{"formula": "α-quartz SiO2(0001) with 9.7 geminal silanols per nm², then modified (OH replaced by Cl: 9.7 per nm²)", "case": "recoil ejection of OSiCl3 from the surface, kick along the outward normal to the group OSiCl3 as a whole, which has 1 O-Si bond to the surface and whose O lies 2.95 Å below the highest atom, 1.44 nm² cell at 0 K, one trajectory after a recoil of 21.11 eV", "xc": "r2SCAN molecular dynamics", "Δz of OSiCl3 at 9.9 fs [Å]": 0.510, "Δz of OSiCl3 at 20.25 fs [Å]": 1.00, "Δz of OSiCl3 at 32.58 fs [Å]": 1.54, "Δz of OSiCl3 at 45.79 fs [Å]": 2.04, "Δz of OSiCl3 at 63.01 fs [Å]": 2.52, "Δz of OSiCl3 at 82.93 fs [Å]": 3.11}